GeH₁₂SiSr₂ in R3̄m, no. 166 ((0001) in-plane biaxial strain of +2.4%) was studied in DFT-PBEsol (remark: doubtful), where its hole mass (harmonic mean over directions) equals 0.566 m_e.

Within DFT-r2SCAN, kesterite copper zinc tin sulfide (pressurized to 16 GPa) is found to have a hole mass (harmonic mean over directions) of 0.361 m_e.

Within DFT-PBEsol, CaZnO₂ (calcium zinc oxide) in Pmmn, no. 59 ((001) in-plane biaxial strain of +2.4%) (remark: doubtful) is found to have a hole mass (harmonic mean over directions) of 0.846 m_e.

Within DFT-r2SCAN, N₅Sb₃ in C2/c, no. 15 (remark: doubtful: the gap is so narrow that the bands may be inverted) is found to have a hole mass (harmonic mean over directions) of 0.294 m_e.

Within vdW-DF-C09, Pb₂MgZn₃S₆ (lead magnesium zinc sulfide) in Pm, no. 6 (in the unit cell of Cd₂MgZn₃S₆) is found to have a hole mass (harmonic mean over directions) of 0.555 m_e.

Within DFT-r2SCAN, BiNbO₄ (bismuth niobate) in Cmc2₁, no. 36 (under uniaxial strain of +2% in the [010] direction, other dimensions fixed) is found to have a hole mass (harmonic mean over directions) of 1.480 m_e, an energy relative to the unstrained cell of 1.625 meV/atom and a uniaxial stress, positive in tension of 2.302 GPa.

Within mBJ, Na₂NiO₂ (sodium nickel oxide) in Immm, no. 71 (remark: doubtful) is found to have a hole mass (harmonic mean over directions) of 4.342 m_e.

Within MGGAC, Sr2BiTaO6 in Fm-3m (on the lattice of Ba2BiTaO6) is found to have a hole mass (harmonic mean over directions) of 0.363 m_e.

MgS₆SeZn₆ in R3m, no. 160 (pressurized to 1.5 GPa) was studied in DFT-PBEsol, where its hole mass (harmonic mean over directions) equals 0.418 m_e.

Within N12, C₆H₅N₃OS in P2₁, no. 4 (pressurized to 6 GPa) (remark: doubtful) is found to have a hole mass (harmonic mean over directions) of 2.974 m_e.

Within rVV10, C₃H₃BrN₂O₃ in P2₁/m, no. 11 (remark: doubtful) is found to have a hole mass (harmonic mean over directions) of 2.891 m_e.

Within DFT-r2SCAN, LiCu2TaSeS3 in C2 (remark: doubtful) is found to have a hole mass (harmonic mean over directions) of 0.951 m_e.